DFT results

Crystal, Space group, Case, Functional, Result
NbMo2Se6, -, "Nb_Mo^{0} defect (site 2 of 2) in a sheet, 27-atom cell, chemical potentials of the pure elements", GGA-PBEsol, energy of formation -0.43 eV
HfPtNi4, F-43m, -, r²SCAN, N(E) within ~0.4 eV of EF 1.011 states/eV per atom